According to PET-MAD-S 1.6 (machine-learned potential), Ga₂Al₄Sb₅As [Cm] has an elastic Debye temperature of 276.5 K.
At the PBEsol level, Ti₅Pt [C2/m] shows an elastic Debye temperature of 359.2 K.
At the PET-OMat-S (machine-learned potential) level, B3P2As [Pmm2] shows an elastic Debye temperature of 849.7 K.
According to HSE06, SrSi₄O₉ [C2] has an elastic Debye temperature of 709.4 K.
According to LDA, full-Heusler Co₂FeGa has an elastic Debye temperature of 486.8 K.
According to LDA, BaCdO₂ [P4/mmm] has an elastic Debye temperature of 320.0 K.
At the PET-OMat-S (machine-learned potential) level, Ge₂Si₁₁C [Imm2] shows an elastic Debye temperature of 563.4 K.
At the r²SCAN level, ScW₅ [C2/m] shows an elastic Debye temperature of 335.4 K.
At the r²SCAN level, SrTe3 [P-421m] shows an elastic Debye temperature of 178.8 K.
According to EAM (force field), AuCu2Al [P21/m] has an elastic Debye temperature of 233.4 K.
According to PBEsol, NbCu₂ [I4/mmm] (in the MoCu₂ lattice) has an elastic Debye temperature of 395.2 K.
According to PET-OMat-S (machine-learned potential), PuTl₃ [Pm-3m] has an elastic Debye temperature of 136.6 K.
According to SevenNet-0 (machine-learned potential), SbIr7 [Fm-3m] has an elastic Debye temperature of 218.3 K.
At the LDA level, AuAlS2 [P42/m] (remark: doubtful: it relaxed to a cell whose proportions differ from the given one's by over 8%) shows an elastic Debye temperature of 170.4 K.
According to r²SCAN, titanium monosulphide (TiS) [P-6m2] has an elastic Debye temperature of 657.4 K.
At the PBEsol level, Cu₂SnTe₃ [Imm2] (at 2 GPa) shows an elastic Debye temperature of 202.1 K.
At the HSE06 level, ordered Mg₀.₂₅Zn₀.₇₅S₀.₅Se₀.₅ [Pmm2] shows an elastic Debye temperature of 304.8 K.
At the HSE06 level, Cs₄Au₂PBi [Amm2] shows an elastic Debye temperature of 81.47 K.
At the PBEsol level, Sr₄AuCd₃ [Pmm2] (remark: doubtful: it relaxed to a cell whose proportions differ from the given one's by over 8%) shows an elastic Debye temperature of 140.1 K.
At the PBEsol level, Fe₂NiZnC [P4/mmm] shows an elastic Debye temperature of 530.8 K.
At the r²SCAN level, Ba₂NiAg₃Si₂ [P3m1] (in the Ba₂NiCu₃Si₂ lattice) (remark: doubtful) shows an elastic Debye temperature of 263.1 K.
At the HSE06 level, Ba₅Cd [C2/m] shows an elastic Debye temperature of 115.0 K.
According to PBEsol, Cd3Hg2S5 [Imm2] has an elastic Debye temperature of 193.1 K.
According to PBEsol, BaZn2Si [R3m] has an elastic Debye temperature of 268.5 K.
At the PBEsol level, Sc₄SnAsTe₂ [P2/m] (in the Sc₄GeAsTe₂ lattice) shows an elastic Debye temperature of 330.3 K.
At the r²SCAN level, Sr₂SnO₂S₂ [C2/m] shows an elastic Debye temperature of 323.9 K.
According to r²SCAN, Ta₆W₅Co [Immm] has an elastic Debye temperature of 318.5 K.
At the SevenNet-0 (machine-learned potential) level, GaAlBAs3 [Cm] shows an elastic Debye temperature of 316.5 K.
At the PET-OMat-S (machine-learned potential) level, PdCu2Si [Amm2] shows an elastic Debye temperature of 340.4 K.
According to LDA, CdHfN₂ [P3m1] has an elastic Debye temperature of 358.4 K.
According to MACE-MPA-0 (machine-learned potential), TaIr₃ [I4/mmm] has an elastic Debye temperature of 414.9 K.
At the PBEsol level, Pd4InSn2Sb [Pmm2] (on the lattice of Ni4InSn2Sb) shows an elastic Debye temperature of 257.1 K.